formula	space group	system	method	remark	surface energy [J/m2]	experiment
YAlSi(110) slab	Cmcm	11.1-Å-thick slab	PET-MAD-S 1.6 (machine-learned potential)	-	1.54	-
BaZnAsF	P4/nmm	(100) surface, 4.2 Å film	PBE+D3(BJ)	doubtful: it includes the strain energy of another functional's geometry	0.77	-
alumina (Al2O3)	R3m	(11-20) face, 9.1-Å-thick slab	PBEsol	-	1.62	Al2O3 (phase not stated): mean surface energy = 0.905 J/m² (polycrystal)
alpha-gallium(010) slab	-	3.9-Å-thick slab	PBE	-	0.57	Ga (Cmce): mean surface energy = 0.767 J/m² (283 to 293 K)
epsilon-Cu3Sn(100) slab	Pmmn	6.4-Å-thick slab	PBEsol	-	1.11	-
Ba2GeSi	Amm2	(010) surface, 10.0 Å film	PBEsol	-	0.82	-
orthorhombic lanthanum scandate(001) slab	-	11.3-Å-thick slab	PBEsol	-	1.22	-
ZrTa2C3	Immm	(001) surface, 19.3 Å film	PET-OMAD-S (machine-learned potential)	-	4.09	-
ordered Sn0.5Ge0.5Se0.5Te0.5(11-20) slab	R3m	4.2-Å-thick slab	PBEsol	-	0.27	-
MgAl	R-3m	(10-10) surface, 14.0 Å film	MEAM (force field)	-	0.65	-
potassium aluminum molybdate (KAlMo2O8)	P-3m1	(10-10) face, 9.7-Å-thick slab	PBE	-	1.90	-
Zn2Al5(100) slab	C2/m	9.4-Å-thick slab	PBE	-	0.80	-